{"compound": "Ag3Cl5", "space_group": "C2/m", "system": "+2% uniaxial strain along [010]", "method": "DFT (r2SCAN)", "electronic DOS in a window of about ±0.2 eV centered on the Fermi energy [states/eV per atom]": 0.292, "energy difference ΔE with respect to the unstrained lattice [meV atom⁻¹]": 0.445, "axial stress under uniaxial loading (tensile positive) [GPa]": 0.483}
{"compound": "AgCo6Cu", "space_group": "C2/m", "method": "hybrid DFT (HSE06)", "remark": "doubtful: the cell isn't fully relaxed", "electronic DOS in a window of about ±0.2 eV centered on the Fermi energy [states/eV per atom]": 0.230, "spin polarization around the Fermi energy [%]": -3.02, "maximum local spin moment [μB]": 2.257}
{"compound": "Ca2O4Rh", "space_group": "I4/mmm", "method": "WC", "electronic DOS in a window of about ±0.2 eV centered on the Fermi energy [states/eV per atom]": 0.422, "spin polarization around the Fermi energy [%]": -34.41, "maximum local spin moment [μB]": 0.609}
{"compound": "NbRuMo4", "space_group": "Cmmm", "method": "MS-B86bl", "electronic DOS in a window of about ±0.2 eV centered on the Fermi energy [states/eV per atom]": 0.860}